[HISS] interstitial H near the interface of SiO2 on relaxed Si0.25Ge0.75(001), on the a-SiO2 side, 1.2 Å from interface 2, bonds: 1 Ge at charge +1, 1 Si at charge -1 (remark: one site in one model; a metastable level in HSE06; its rebonding leaves an atom further out short of a bond; its depth differs with its charge; the same calculation in HSE06 missed its lab check): trap energy E_T − E_V for the 0/-1 transition, with respect to the Si0.25Ge0.75 valence band = 0.31 eV